First-principles data

Task: estimate the DFT (LDA) result for a neutral In interstitial in InGa6AlN8 (Pm) (32-atom cell, from the pure elements) (remark: doubtful: it includes the strain energy of another functional's geometry).
Answer: defect formation energy 8.93 eV

Q: What does revPBE+D3(BJ) give for a neutral Mg vacancy in MgSi2 (R-3m) (48-atom cell, Mg-rich) (remark: doubtful: it includes the strain energy of another functional's geometry)?
A: The defect formation energy is 1.53 eV.

Task: estimate the DFT-PBEsol result for a neutral nitrogen-site vacancy (next to 2 Sc and 4 Y) in yttrium scandium indium nitride Y₂Sc₂InN₅ (#12) (30-atom cell, μ_i = μ_i(pure element)).
Answer: defect formation energy 3.82 eV

Task: estimate the DFT (LDA) result for a neutral C vacancy (next to 3 Nb and 3 Ti) in NbTi3C4 (R-3m) (32-atom cell, from the pure elements).
Answer: defect formation energy 0.82 eV

Q: What does SevenNet-l3i5 (machine-learned potential) give for a neutral fluorine-site vacancy in LaMg₂Te₃F (#187) (+1.6% biaxial strain in the (0001) plane of the ordered structure, 28-atom supercell, referenced to the pure elements)?
A: The defect formation energy is 4.89 eV.

Q: What does r²SCAN+D3(BJ) give for a neutral Te vacancy (site 8 of 8) in NbW3Te8 (Pm) (24-atom cell, from the pure elements)?
A: The defect formation energy is 2.08 eV.

Q: What does DFT (LDA) give for a neutral Bi-on-Te antisite (next to 2 Bi and 1 Sb) in a sheet of BiSbTe3 (20-atom cell, from the pure elements) (remark: doubtful: it includes the strain energy of another functional's geometry)?
A: The defect formation energy is 0.98 eV.

Q: What does PET-OMAD-S (machine-learned potential) give for a neutral platinum-site vacancy in platinum telluride PtTe (#166) (-1% biaxial (0001) strain, 28-atom supercell, Te-rich conditions)?
A: The defect formation energy is 1.04 eV.

Task: estimate the revTPSS result for a neutral titanium-on-aluminum antisite in intermetallic Ti₂CuAl (#65) (32-atom cell, μ_i = μ_i(pure element)) (remark: doubtful: it includes the strain energy of another functional's geometry).
Answer: defect formation energy 1.17 eV

Q: What does PW91 give for a neutral niobium-site vacancy in zirconium niobium carbide ZrNbC₂ (#166) (28-atom cell, μ_i = μ_i(pure element)) (remark: doubtful: it includes the strain energy of another functional's geometry)?
A: The defect formation energy is 6.43 eV.

Task: estimate the DFT-PBEsol result for a neutral silicon-site vacancy in TiSiO₄ (#216) (24-atom cell, μ_i = μ_i(pure element)).
Answer: defect formation energy 16.76 eV

Task: estimate the DFT-PBEsol result for a neutral silicon-site vacancy (site 9 of 11) in GeSi₁₁ (#8) (36-atom cell, Ge-rich growth conditions) (remark: doubtful).
Answer: defect formation energy 2.93 eV

Task: estimate the PET-OMAD-S (machine-learned potential) result for a neutral Sr vacancy (8-fold site) in Sr3Ir2O7 (Ccce) (48-atom cell, from the pure elements).
Answer: defect formation energy 5.74 eV

Task: estimate the AM05 result for a neutral Se vacancy in Sc2MnSe4 (Fd-3m) (28-atom cell, from the pure elements) (remark: doubtful: it includes the strain energy of another functional's geometry).
Answer: defect formation energy 3.57 eV

Task: estimate the PBE+D3(BJ) result for the neutral tin self-interstitial in zirconium tin telluride ZrSnTe₄ (#10) (24-atom cell, μ_i = μ_i(pure element)).
Answer: defect formation energy -0.24 eV

Q: What does DFT-r2SCAN give for a neutral S vacancy in spinel CdCr2S4 (Fd-3m) (28-atom cell, from the pure elements)?
A: The defect formation energy is 3.24 eV.

Task: estimate the DFT (LDA) result for a neutral sodium-site vacancy in β-NaBH₄ (#137) (24-atom cell, μ_i = μ_i(pure element)) (remark: doubtful: it includes the strain energy of another functional's geometry).
Answer: defect formation energy 4.56 eV

Q: What does DFT-PBEsol give for a neutral gallium-on-manganese antisite in intermetallic MnGa₄ (#229) (30-atom cell, Mn-rich growth conditions) (remark: doubtful)?
A: The defect formation energy is 3.92 eV.

Q: What does PW91 give for a neutral platinum-on-ruthenium antisite in intermetallic RuPt₄ (#139) (25-atom cell, Pt-rich growth conditions) (remark: doubtful: it includes the strain energy of another functional's geometry)?
A: The defect formation energy is 0.14 eV.

Task: estimate the DFT (LDA) result for a neutral indium-on-gallium antisite (site 2 of 2) in indium gallium aluminum oxide InGa₂AlO₆ (#146) (40-atom cell, μ_i = μ_i(pure element)).
Answer: defect formation energy 1.18 eV

Q: What does DFT-PBEsol give for a neutral selenium-site vacancy (site 3 of 5) in ordered Cd₀.₂Zn₀.₈Se (#8) (30-atom cell, μ_i = μ_i(pure element))?
A: The defect formation energy is 3.57 eV.

Task: estimate the r²SCAN+D3(BJ)-ATM result for a neutral Ba vacancy (site 2 of 2) in Ba3SnTi2O9 (Cmm2) (30-atom cell, from the pure elements) (remark: doubtful).
Answer: defect formation energy 10.11 eV

Task: estimate the DFT-PBE result for the neutral nitrogen self-interstitial in rock-salt HfN (32-atom cell, N-rich growth conditions).
Answer: defect formation energy 2.89 eV

Task: estimate the DFT-PBE result for a neutral potassium-site vacancy in vacancy-ordered double perovskite OsK₂Br₆ (36-atom cell, μ_i = μ_i(pure element)) (remark: doubtful: it includes the strain energy of another functional's geometry).
Answer: defect formation energy 3.45 eV

Q: What does PET-MAD-S 1.6 (machine-learned potential) give for a neutral C vacancy (site 1 of 5) in Al4HfZrC5 (R3m) (33-atom cell, from the pure elements)?
A: The defect formation energy is 1.19 eV.

Q: What does DFT-PBE give for a neutral aluminum-on-arsenic antisite (site 2 of 4) in aluminum gallium arsenide AlGa₅As₆ (#8) (36-atom cell, μ_i = μ_i(pure element))?
A: The defect formation energy is 2.72 eV.

Task: estimate the DFT-PBEsol result for a neutral Sn vacancy in MgSn2Br6 (P-31m) (27-atom cell, from the pure elements).
Answer: defect formation energy 1.92 eV

Task: estimate the DFT-PBEsol result for a neutral oxygen-site vacancy (next to 3 Ga) in indium gallium aluminum oxide In₂GaAlO₄ (#164) (32-atom cell, μ_i = μ_i(pure element)) (remark: doubtful).
Answer: defect formation energy 4.45 eV

Q: What does RPBE+D3 give for a neutral gallium-site vacancy (site 3 of 3) in indium gallium aluminum phosphide In₂Ga₃AlP₆ (#156) (36-atom cell, μ_i = μ_i(pure element)) (remark: doubtful: it includes the strain energy of another functional's geometry)?
A: The defect formation energy is 4.30 eV.

Task: estimate the DFT-PBEsol result for a neutral S vacancy in Mg4SSe2Te (Cm) (32-atom cell, from the pure elements).
Answer: defect formation energy 4.12 eV

Q: What does DFT-PBEsol give for a neutral selenium-site vacancy (4-fold site) in lacunar spinel Nb₄GaSe₈ (26-atom cell, μ_i = μ_i(pure element))?
A: The defect formation energy is 2.79 eV.

Task: estimate the DFT-PBEsol result for a neutral Al vacancy in AlGa3N4 (P3m1) (32-atom cell, from the pure elements).
Answer: defect formation energy 9.10 eV